Calculated properties

Crystal & Case & Functional & Remark & Result \\
\hline
TiN(111) with a complete O monolayer at the would-be N positions and 1/3 ML of H bound to O & surface Ti atom (bonded to 3 O, and to 2 O of the adsorbate; 0.9 Å above the adsorbate-free surface's top heavy atom; one of 2 alike) beside intact adsorbed RuO4, surface coverage 1.08 nm⁻² & r2SCAN+rVV10 & an idealized termination; partly dissociated, with a bond stretched by over 18%; a bond of the surface opens & shortest bond length Ti-O 1.88 Å; longest bond length Ti-O 2.19 Å; shortest bond length Ti-O (to the adsorbate) 1.77 Å; longest bond length Ti-O (to the adsorbate) 1.97 Å \\
surface-hydroxylated anatase TiO2(001) (4.7 OH_t/nm²) & surface Ti atom (bonded to 5 O, and to Cl of the adsorbate; 1.6 Å below the adsorbate-free surface's top heavy atom) beside the adsorbed product of the step O-H* + TiCl4 → O-TiCl3* + HCl, surface coverage 0.78 nm⁻² & r2SCAN+rVV10 & the real surface's full reconstruction is left out; the product may have lower forms & shortest bond length Ti-O 1.86 Å; longest bond length Ti-O 1.95 Å; bond length Ti-Cl (to the adsorbate) 2.67 Å \\